Q: What does HSE06 hybrid DFT give for Zr2Si2TeSe (space group P4mm) (-2% isotropic strain within the (110) plane)?
A: The volume is 19.6 Å³ per atom.